Simulation summary

* gas-phase DEA channel Rh(CO)(PF3) + e⁻ → Rh(CO)⁻ + PF3: r²SCAN-D4//ωB97X-D3(BJ) (remark: not checked against measurements) thermochemical reaction threshold ΔE(0 K) 0.42 eV
* Ta [No. 229], (4 3 -1) free surface, unreconstructed, vicinal to (110): RPBE on rescaled PBEsol geometries (remark: not checked against measurements) work function 4.15 eV
* 3-layer stack of H-MoTe2 in AbA BcB CaC stacking, sites lettered from the bottom, anions in capitals, in an applied vertical field D/ε0, positive upward, atoms held fixed, steps are vacuum above minus below, without the applied field's own drop: HSE06 on r²SCAN+rVV10 geometries (remark: not checked against measurements) step in electrostatic potential at an applied E-field of -2 V nm⁻¹ -3851.2 mV, step in electrostatic potential at an applied E-field of 0 V nm⁻¹ -103.7 mV, step in electrostatic potential at an applied E-field of 2 V nm⁻¹ 3643.0 mV
* w-Al0.75Sc0.25N:La with La at 8.33% of cation sites, stress-free, one quasi-random Al32Sc12La4N48 cell, uniform polarization reversal through the layered hexagonal structure: r²SCAN+rVV10 average anion displacement relative to the cations 1.109 Å, effective charge of an anion over its travel -2.98 e
* Se on the Mo sublattice in 2D Janus MoSSe (2H, free-standing monolayer): HSE06 (remark: may be a broken-symmetry spin state; such sites, shapes and spins missed their lab check) net magnetic moment from spin at q = 0 0.0 Bohr magnetons
* cleavage of the In–O bond by HCl in water for the InF2(H2O)-OIn(OH)2(H2O) cluster model of In2O3, 3 further explicit waters, etchant at 1 mol/L, its parts already together, a path on which the metal first binds the new group: r²SCAN-D4/SMD//B3LYP-D4 (remark: this method missed its lab check; the metal has fewer neighbors than in many solids, so may react far more easily than its film; the metal may hold too few waters; ωB97M-V's barriers on metals are below measured ones; forms with a further bridge, which can be much lower, were left out) Gibbs free energy barrier at 25 °C (largest rise from the reactants or any preceding minimum) 47.1 kJ/mol, log10 k (Eyring, per bond, k in s⁻¹, 25 °C, 1 M preassociated etchant) 4.5
* RuAl(110) surface carrying 8.0 adsorbed chlorine atoms per nm², with no adsorbates beforehand, removal of one surface atom as RuCl4(g), 1.00 nm² cell: RPBE//r²SCAN+rVV10 (remark: not checked against measurements; an upper bound; r2SCAN+rVV10's magnetism here may be an artefact) lowest removal energy found among the sites, with any ligands supplied by the surface 5.16 eV
* monoclinic HfO2, migration of the Ti interstitial, path: the lowest for long-range travel along one line, charge +4: r2SCAN (remark: not checked against measurements) activation energy for migration 2.43 eV
* layered hexagonal (held flat) Al0.67Sc0.33N with Ti on 6.25% of the cation sites and compensating vacancies on 2.08% of the cation sites, stress-free, one quasi-random Al28Sc16Ti3N48 cell: HSE06 on r²SCAN+rVV10 geometries (remark: not checked against measurements) VBO vs. wurtzite phase, anion-site alignment 0.63 eV, conduction band edge position relative to the wurtzite conduction band edge, aligned at the anions -0.53 eV
* tetragonal TiSrO3 [No. 140], Cu dopant on a Ti site, charge -2, spin 1/2, about C1 symmetry, nucleus: Ti with 6 O at 1.86 to 2.06 Å, 3.84 Å from the atom with the most spin, mean of 2 alike: PBEsol on HSE06 geometries (remark: hardly checked against measurements for such a metal; some of the distortion may be the host's own) isotropic HFCC of titanium-47 -8.12 MHz, A_dip(⁴⁷Ti) (A∥ = A_iso + 2A_dip) -1.41 MHz
* perovskite cell of 8 SrTiO3 units with 2 of its titanium atoms replaced by tin, one quasi-random cell, stress-free, space group Cc, pseudocubic axes a ≤ b ≤ c, single domain at 0 K and fixed strain: PBEsol (remark: the same calculation in r2SCAN+rVV10 missed its lab check; a very soft mode makes the permittivity uncertain along one axis; functionals disagree over twofold along one direction; the cell is polar, so this may be a frozen ferroelectric's response; omits the quantum motion that keeps real SrTiO3 non-polar) mean static dielectric constant ε0 247, static dielectric constant along a 63.6, static dielectric constant along b 339, c-axis static dielectric constant 339
* the reaction AlI* → Al* + I* on Al-terminated Al3Ti(110): r²SCAN+rVV10//rev-vdW-DF2 (remark: this method puts whole depositions too far uphill) surface reaction energy ΔE, each adsorbate in its own cell 0.19 eV
* a single Mo adatom on two layers of pseudomorphic Cu on Rh(111): PBEsol (remark: the same calculation in r2SCAN+rVV10 missed its lab check on metal adatoms; functionals disagree on its spin; the added element's arrangement is assumed; one such structure, met by chance) adsorption energy relative to the gas-phase atom after incorporation into or restructuring of the surface -4.401 eV
* Al(CH3)2ClI* dissociation into Al(CH3)ClI* and CH3* on the Al/Sc-terminated Al3Sc(111) surface: r²SCAN+rVV10//rev-vdW-DF2 (remark: the same calculation in rev-vdW-DF2 missed its lab check; a lower path, on which other bonds change too, may exist; the saddle is mainly another motion than the bond's breaking) activation energy from the adsorbed reactant 1.01 eV
* amorphous indium gallium zinc oxide with an atomic ratio of In:Ga:Zn = 1:1:4, O atom (bonded to 1 In, 1 Ga and 2 Zn at 1.89 to 2.17 Å), defect-free, quenched sample 3: LAK on r²SCAN geometries (remark: such values missed their lab check; a learned potential made the glass) NQCC C_Q for ¹⁷O -2.71 MHz
* Ir(111), with a quarter layer of O in fcc hollows (2×2), O atom (bonded to O, and to Ir of the surface) of intact adsorbed O3, coverage 0.98 per nm²: PBEsol ΔSCF on r²SCAN+rVV10 geometries (remark: at best metastable, as a reacted form is lower) EB(O 1s) (EF = 0, calibrated to one experimental line) 530.94 eV
* yttrium- and tantalum-doped TiO2 anatase (1 Y and 1 Ta in place of titanium in 8 formula units), lowest arrangement found, stress-free, space group P1: LDA (remark: not checked against measurements) theoretical bandgap energy 2.09 eV
* gaseous CS2, name: carbon disulfide: ωB97M-V without VV10//ωB97X-D3(BJ) (remark: not checked against measurements) average static electronic dipole polarizability 8.36 Å^3
* amorphous phase of InGaZnO4 (3 K/ps quench), O atom (neighbours Ga at 1.94 Å (which has 5 O), Ga at 1.99 Å (5 O), In at 2.24 Å (5 O), In at 2.30 Å (6 O); 1.74 Å from the defect) at an O vacancy (charge +2; the missing O was bonded to 3 Ga; nearest metals Ga at 1.7 Å, Ga at 2.1 Å, Ga at 2.7 Å, Ga at 2.7 Å and In at 3.3 Å): HSE06 on r²SCAN geometries (remark: such values missed their lab check; a learned potential made the glass; includes a lasting rearrangement of the glass) NQCC C_Q for ¹⁷O 3.18 MHz, asymmetry parameter of the nuclear quadrupole interaction 0.58
* surface-bound O atom on the Si-terminated NbSi2(10-12) slab, the most weakly bound atom of an adsorbed layer of 4.9 O atoms/nm² (5 per cell), with the others left on the surface, most stable site: rev-vdW-DF2 O local vibrational mode (LVM) frequency, lowest of three, host frozen 250 cm⁻¹, O vibrational frequency (second highest of three modes, frozen lattice) 498 cm⁻¹, O vibrational frequency (highest of three modes, frozen lattice) 719 cm⁻¹
* GaAs [No. 216], ordered substitutional alloy with Be occupying 1/8 of the Ga sites, neutral Ga7BeAs8 cell of symmetry F-43m, in shear on (111) along [11-2], other stresses relaxed: r2SCAN bond distance r_Be–As (bond with the largest elongation, shear strain 0%) 2.295 Å, bond distance r_Be–As (bond with the largest elongation, shear strain 1.4%) 2.295 Å, bond distance r_Be–As (bond with the largest elongation, shear strain 3.5%) 2.297 Å, bond distance r_Be–As (bond with the largest elongation, shear strain 7%) 2.303 Å, bond distance r_Be–As (bond with the largest elongation, shear strain 10.5%) 2.310 Å, bond distance r_Be–As (bond with the largest elongation, shear strain 14%) 2.320 Å
* aqueous Si(OSiH3)3-OSiH3 + HF2⁻ reaction (Si–O cleavage, SiO2 cluster model), 3 further explicit waters, etchant at 1 mol/L, associative path: ωB97M-V/C-PCM//B3LYP-D4 (remark: this method missed its lab check; the change with temperature is unreliable) log10(k_Eyring/s⁻¹) per bond at 80 °C with 1 mol/L etchant 1.6
* a-Si3N4 with an areal density of 4.3 per nm² for NH2 and 4.3 per nm² for NH, bis(ethylcyclopentadienyl)ruthenium adsorbed on a full inhibitor layer of acetic acid (bound by AcOH + NH2* → C2H3O2* + NH3; 4.3 per nm²), 1.16 nm² cell: transition-state theory on ωB97M-V//r²SCAN+rVV10 (remark: not checked against measurements; one patch of a glass that a learned potential made; the slab has a lower form; with estimated vibrations) activation energy of non-dissociative desorption at 250 °C (Arrhenius) 0.88 eV, log10(k_des/s⁻¹) for molecular desorption at 150 °C 7.7, log10(k_des/s⁻¹) for molecular desorption at 250 °C 9.8, log10(k_des/s⁻¹) for molecular desorption at 350 °C 11.1
* reaction Y(OH)(g) → Y(g) + OH(g): ωB97M-V//ωB97X-D3(BJ) (remark: not checked against measurements; an atom's spin-orbit lowering may be too small) bond dissociation energy D_0 5.58 eV
* HfSiO4 [No. 141], Sn dopant on a Hf site: DD-RSH-CAM (remark: this charge state isn't settled) nearest-neighbor Sn-O distance (charge state +2) 2.00 Å, distance of the Sn atom from the lattice site, charge +2 0.28 Å, nearest-neighbor Sn-O distance (charge state +1) 2.03 Å, distance of the Sn atom from the lattice site, charge +1 0.19 Å, nearest-neighbor Sn-O distance (charge state 0) 2.10 Å, distance of the Sn atom from the lattice site, charge 0 0.00 Å
* LuTe3 [No. 63], r2SCAN structure, axes a < c < b: PBEsol + Boltzmann transport with a constant relaxation time (remark: the same calculation in r2SCAN missed its lab check on Hall coefficients for a constant mean free path; without dispersion, so weakly bound layers or chains may lie too far apart; so anisotropic that a polycrystal's value can lie far from the mean; numerically unsure, as it hardly conducts in one direction) normal Hall coefficient at 295 K (low field along a, negative for n-type conduction) -0.649 ×10⁻¹⁰ m³/C, ordinary RH at 295 K (H ∥ b, low-field limit, negative if electron-like) 0.464 ×10⁻¹⁰ m³/C, ordinary Hall coefficient R0 in the low-field limit (T = 295 K, H ∥ c, negative for electrons) -9.16 ×10⁻¹⁰ m³/C, direction-averaged initial slope dρ_H/dB of the ordinary Hall resistivity at 295 K (negative if electron-like) -3.12 ×10⁻¹⁰ m³/C
* wurtzite Al0.75Sc0.25N with substitutional Mg (4.17% of cations) and substitutional O (4.17% of anions), stress-free, one quasi-random Al34Sc12Mg2N46O2 cell, uniform polarization reversal through the layered hexagonal structure: r²SCAN+rVV10 switched charge density along c divided by two (Ps) 114.1 μC/cm², average anion displacement relative to the cations 1.089 Å, effective charge of an anion over its travel -2.95 e
* asymmetric 25° (-2 2 0 5)/(-1 1 0 1) grain boundary in hcp Ru: PBEsol + Landauer transport (remark: the same calculation in r2SCAN missed its lab check) RA 0.645 fΩ m², mean probability of electron backscattering into the (-2 2 0 5) grain for incidence from that grain 53.5 %, mean probability of electron backscattering into the (-1 1 0 1) grain for incidence from that grain 50.3 %, area-normalised Landauer conductance, G/A 0.8046 ×10¹⁵ S/m²
* W(CO)6 on Si0.5Ge0.5(100) whose Si–Ge dimers carry OH on Si and H on Ge, alternating sides along the row, coverage 0.82 per nm², intact: rev-vdW-DF2//r²SCAN+rVV10 (remark: not checked against measurements; one random arrangement of the alloy) adsorption energy, negative when adsorption is favourable -0.51 eV
* Pca2₁ Hf0.5Zr0.5O2 with 6.25% Al on cation sites, compensated by vacancies on 1.56% of O sites, (111) film at +1% biaxial strain, one quasi-random Hf15Zr15Al2O63 cell, single domain, axis 1 the long one and 3 along the polarization as counted from fluorite: r²SCAN+rVV10 (remark: not checked against measurements) d33,eff of a clamped film along the film normal -1.52 pm/V
* amorphous indium gallium zinc oxide with an atomic ratio of In:Ga:Zn = 3:1:2, O atom (neighbours In at 2.06 Å (which has 4 O), In at 2.07 Å (5 O), In at 2.17 Å (5 O); 2.08 Å from the defect) at an O vacancy (charge +2; the missing O was bonded to 2 In and 1 Ga; nearest metals In at 2.3 Å, In at 2.4 Å, Ga at 2.6 Å, Zn at 3.4 Å and Ga at 3.5 Å): LAK with a full core hole on r²SCAN geometries (remark: such values missed their lab check; a learned potential made the glass) ΔE_onset (O K-edge XAS, relative to the same atom without the defect) -0.84 eV, defect-induced shift of the same atom's O K-edge absorption centroid 0.05 eV
* hydroxylated monoclinic ZrO2 (-111) surface with a bridging OH density of 4.5 nm⁻², reaction O-H* + Hf(OtBu)4 → O-Hf(OtBu)3* + tBuOH (Hf(OtBu)4 = tetrakis(tert-butoxo)hafnium), 1.33 nm² cell, gas at 10 Pa: transition-state theory on optB88-vdW//r²SCAN+rVV10 (remark: r2SCAN+rVV10 missed its lab check on sticking probabilities) decadic logarithm of the reverse reaction rate constant, k in s⁻¹, at 250 °C 12.9, log10 of the fraction of impinging molecules that react at 250 °C 0.0